Computed values

- WS₂ in P6₃/mmc, #194, +1.2% biaxial strain parallel to (0001): LDA strain-induced change in total energy 4.667 meV per atom, mean in-plane normal stress in the tension-positive convention 3.621 GPa
- ordered W₀.₇₅Mo₀.₂₅S₀.₇₅Se₁.₂₅ in P3m1, #156, [112̄0] axis strained uniaxially by -2%: GFN1-xTB (tight binding) strain-induced change in total energy 4.184 meV per atom, tension-positive uniaxial stress -3.764 GPa
- ordered MgS₀.₅Se₀.₅ in P4̄m2, #115, +2.4% biaxial strain parallel to (001): GGA-PBE strain-induced change in total energy 3.893 meV per atom, mean in-plane normal stress in the tension-positive convention 1.021 GPa
- Li₂CdSiTe₄ in I4̄, #82, +6.75% shear deformation between [100] and [001]: PW91 (remark: doubtful: it includes the strain energy of another functional's geometry) strain-induced change in total energy 7.160 meV per atom
- gray tin (Sn), [111] axis strained uniaxially by -1.5%: PET-MAD-S 1.6 (machine-learned potential) strain-induced change in total energy 1.585 meV per atom, tension-positive uniaxial stress -0.949 GPa
- θ-Al2O3 in C2/m, +1% uniaxial strain along [010], other dimensions held: GGA-PBE strain-induced change in total energy 1.144 meV per atom, tension-positive uniaxial stress 3.758 GPa
- anatase TiO2 in I41/amd, -1% biaxial strain in the (001) plane: Buckingham (force field) strain-induced change in total energy 3.091 meV per atom, mean in-plane normal stress in the tension-positive convention -4.408 GPa
- Co₂PtNi₂ in R3̄m, #166, +0.8% biaxial strain parallel to (0001): EAM (force field) strain-induced change in total energy 1.509 meV per atom, mean in-plane normal stress in the tension-positive convention 2.461 GPa
- RbLuSe₂ in R3̄m, #166, +4.5% shear deformation between [112̄0] and [11̄00]: revPBE+D3 strain-induced change in total energy 5.456 meV per atom, shear stress σ_s 1.274 GPa
- GeSi₂O₆ in C222, #21, +1.2% biaxial strain parallel to (100): GGA-PBEsol strain-induced change in total energy 1.980 meV per atom, mean in-plane normal stress in the tension-positive convention 2.004 GPa
- SnSi3C4 in P-43m, +0.5% uniaxial strain along [111]: GGA-PBEsol strain-induced change in total energy 0.374 meV per atom, tension-positive uniaxial stress 2.140 GPa
- chalcopyrite CuGaSe2 in I-42d, +0.5% uniaxial strain along [110]: revPBE+D3(BJ) strain-induced change in total energy 0.039 meV per atom, tension-positive uniaxial stress 0.404 GPa
- ordered HfS₁.₂Se₀.₈ in P3m1, #156, +2% biaxial strain parallel to (0001): PBE+D3(BJ) strain-induced change in total energy 7.698 meV per atom, mean in-plane normal stress in the tension-positive convention 2.934 GPa
- HfZr₂Ti₃N₆ in P3m1, #156, +1% (112̄0) biaxial strain, out-of-plane dimension fixed: SevenNet-0 (machine-learned potential) strain-induced change in total energy 3.959 meV per atom, mean in-plane normal stress in the tension-positive convention 5.740 GPa
- VMo2CrN4 in P-6m2, +1.8% shear strain between [11-20] and [0001]: PET-OMAD-S (machine-learned potential) strain-induced change in total energy 2.246 meV per atom, shear stress σ_s 4.490 GPa
- wurtzite Si₀.₅Ge₀.₅ in P6₃mc, #186, +1.6% biaxial strain parallel to (101̄0): Tersoff (force field) strain-induced change in total energy 6.180 meV per atom, mean in-plane normal stress in the tension-positive convention 2.843 GPa
- ZrO2 in P42/nmc, +2% uniaxial strain along [100], other dimensions held: rigid-ion Morse (force field) (remark: doubtful: this method may have relaxed the cell to another structure than the given one) strain-induced change in total energy 6.613 meV per atom, tension-positive uniaxial stress 9.378 GPa
- ordered Na₀.₅Li₀.₅AsSe₂ in Cm, #8, [010] axis strained uniaxially by +1%: PET-OMAD-S (machine-learned potential) strain-induced change in total energy 0.541 meV per atom, tension-positive uniaxial stress 0.800 GPa
- GaAl2N3 in Immm, +1.6% uniaxial strain along [100]: GGA-PBEsol strain-induced change in total energy 3.156 meV per atom, tension-positive uniaxial stress 7.290 GPa
- epsilon-FeSi in P213, +1.6% biaxial strain in the (001) plane: r²SCAN strain-induced change in total energy 7.926 meV per atom, mean in-plane normal stress in the tension-positive convention 7.338 GPa
- MoS₂, free-standing 2D crystal, biaxial strain ε_∥ = +2.4%: GFN1-xTB (tight binding) strain-induced change in total energy 11.71 meV per atom, mean normal membrane stress (tension positive) 2.405 N/m
- Sn2GeSi in Pmm2, +3% biaxial strain in the (001) plane: GFN1-xTB (tight binding) strain-induced change in total energy 11.12 meV per atom, mean in-plane normal stress in the tension-positive convention 2.092 GPa
- BaAlBO₃F₂ in P6̄2c, #190, -1.5% (0001) biaxial strain, out-of-plane dimension fixed: PET-OMAD-S (machine-learned potential) strain-induced change in total energy 3.988 meV per atom, mean in-plane normal stress in the tension-positive convention -3.725 GPa
- Mg₅ZnO₆ in P31m, #157, +2.25% shear deformation between [112̄0] and [0001]: rigid-ion Morse (force field) strain-induced change in total energy 0.769 meV per atom, shear stress σ_s 0.915 GPa